a Ga dangling bond (backed by three N) near the interface of Al2SiO5 on GaN(0001), 0.8 Å into the GaN from interface 1, the Ga face, (0001), of GaN against Al2SiO5 / HSE06 (remark: one site in one model; this method failed its lab check on Si and SiC) / vertical level above valence band of GaN (charge 0 to +1): 1.77 eV / relaxation energy after the vertical transition (charge 0 to +1): 1.15 eV / mass-weighted displacement ΔQ between the charge states (+1/0): 3.9 amu^½ Å
O vacancy close to the SiO2/GaN interface for the two polar orientations of GaN, 5.9 Å into amorphous SiO2 from interface 2 (N face, (000-1), of GaN), site bonded to 2 Si / HSE06 (remark: one site in one model; a metastable level; includes a wider rearrangement of the stack; not converged with the cell's size; this method missed its lab check) / vertical level above valence band of GaN (charge +1 to +2): 0.83 eV / relaxation energy after the vertical transition (charge +1 to +2): 1.82 eV / mass-weighted displacement ΔQ between the charge states (+2/+1): 3.0 amu^½ Å
N DB with two Si back bonds and one Ga back bond near the Si3N4/GaN interfaces on the polar faces, 1.4 Å from the Ga-face GaN (0001) interface (interface 1) into the amorphous Si3N4 / HSE06 (remark: one site in one model; the glass itself may hold the carrier; this method missed its lab check) / vertical level above valence band of GaN (charge 0 to -1): 1.50 eV / relaxation energy after the vertical transition (charge 0 to -1): 0.90 eV / mass-weighted displacement ΔQ between the charge states (0/-1): 1.9 amu^½ Å
O vacancy close to the GaN(0001)/Al2O3 interface, 1.1 Å into amorphous Al2O3 from interface 2 (N face, (000-1), of GaN), site bonded to 3 Al / HSE06 (remark: one site in one model; one charge is only metastable; the glass itself may hold the carrier; the defect moves or rebonds away from this site; this method missed its lab check) / vertical level above valence band of GaN (charge -1 to 0): 3.10 eV / relaxation energy after the vertical transition (charge -1 to 0): 0.67 eV / mass-weighted displacement ΔQ between the charge states (0/-1): 2.6 amu^½ Å
O vacancy close to the GaN(0001)/HfO2 interface, 2.5 Å into amorphous HfO2 from interface 1 (Ga face, (0001), of GaN), site bonded to 3 Hf / HSE06 (remark: one site in one model; one charge is only metastable; a lower structure may be missing; this method missed its lab check; includes rebonding) / vertical level above valence band of GaN (charge +1 to +2): 2.40 eV / relaxation energy after the vertical transition (charge +1 to +2): 1.37 eV / mass-weighted displacement ΔQ between the charge states (+2/+1): 6.0 amu^½ Å
N vacancy in the interfacial region of pseudomorphic Al0.25Ga0.75N on GaN(0001), 1.6 Å into the Al0.25Ga0.75N from interface 2, the N face, (000-1), of GaN against Al0.25Ga0.75N, at a site bonded to 1 Al + 3 Ga / HSE06 (remark: one site in one model; this method missed its lab check) / vertical level above valence band of GaN (charge 0 to +1): 2.28 eV / relaxation energy after the vertical transition (charge 0 to +1): 0.84 eV / mass-weighted displacement ΔQ between the charge states (+1/0): 3.0 amu^½ Å
gallium vacancy near the heterointerface of pseudomorphic Al0.5Ga0.5N grown on GaN(0001), GaN (000-1) N-face against Al0.5Ga0.5N, interface 2, 6.0 Å into Al0.5Ga0.5N, site bonded to 4 N / HSE06 (remark: one site in one model; one charge is only metastable; the defect moves or rebonds away from this site; includes a wider rearrangement of the stack; not converged with the cell's size; this method missed its lab check; includes rebonding) / vertical level above valence band of GaN (charge +4 to +3): 0.61 eV / relaxation energy after the vertical transition (charge +4 to +3): 0.78 eV / mass-weighted displacement ΔQ between the charge states (+4/+3): 12.9 amu^½ Å